## PtS2(1L)/Al2Te3(1L) stack (polar Al2Te3, α-In2Se3 prototype), 2×2 on √3×√3 cells, rotated by 30°, the polar layer strained to fit
r2SCAN+rVV10 results
remark: not checked against measurements
biaxial strain of the α-In2Se3-type Al2Te3 layer: -0.29 %
magnitude of ΔV across a lone α-In2Se3-type Al2Te3 layer on this lattice: 1.438 V
biaxial strain ε applied to the PtS2 layer: 0.00 %